When the (0001) surface of Sc2O3 in P-3m1 (22.2 Å film) is calculated with HSE06, the electron affinity is 2.5 eV. We ran PBE on the (111) surface of Pd in Fm-3m (4.5 Å film) (remark: doubtful) and found that its density of states within about 0.2 eV of the Fermi level is 2.472 states/eV per atom. When PdNi in P-6m2 is calculated with EAM (force field), the bulk modulus is 152 GPa. When a neutral antimony-on-indium antisite defect in CuPt-ordered In0.5Ga0.5Sb (28-atom host supercell, chemical potentials taken from the elemental phases) is calculated with SevenNet-0 (machine-learned potential), the formation energy is 0.7 eV. We ran PET-MAD-S 1.6 (machine-learned potential) on the (0001) surface of β-Si3N4 in P63/m (5.8 Å film) and found that its surface energy is 2.9 J/m². When Si3N4 (phase not stated) is measured, the mean surface energy is 1.8 J/m² (clean powder surface). We ran PBEsol on WCrO6 in Imma, no. 74 and found that its formation energy is -1.8 eV per atom. We ran PBE on Ni3In2Sb2(0 0 1) surface in C2/m, no. 12 (film 5.1 angstroms in thickness) and found that its density of states within about 0.2 eV of the Fermi level is 0.525 states/eV per atom. We ran PBE on LaOF(1 1 0) surface in F-43m, no. 216 (film 4.1 angstroms in thickness) and found that its electron affinity is 1.3 eV. We ran HSE03 on Sc4In2AlGaN8 in Fmm2 and found that its theoretical band gap is 2.4 eV. We ran HSE06@PBE on YTaO4(1 0 0) surface in P21, no. 4 (film 15.3 angstroms in thickness) and found that its electron affinity is 3.2 eV. We ran PBE on PdNi4(10-11) surface in R-3m, no. 166 (film 4.5 angstroms in thickness) and found that its net magnetic moment is 0.7 μB per atom. When a titanium-on-tungsten substitution (site 1 of 7) in TaW7N8 in Pm, no. 6 (1/14 substitution) is calculated with r2SCAN, the lattice constant a is 5.733 Å, the lattice constant b is 2.865 Å, the lattice constant c is 9.942 Å, the mean distance from the doped site to its 6 nearest neighbours is 2.176 Å and the change in volume per atom is -0.508 %.